Calculated properties

V5Si12(001) surface (space group C2) by DFT-r2SCAN (remark: perhaps lowered by a distortion) → γ_surf 0.50 J m-2
tetragonal dysprosium niobate(001) surface by DFT-r2SCAN → γ_surf 1.03 J m-2
Y2CdSe4 (space group Pnma), (101) surface by r2SCAN+rVV10 → γ_surf 0.70 J m-2
GaAl3Te6(10-1) surface (space group P1) by r2SCAN+rVV10 → γ_surf 0.48 J m-2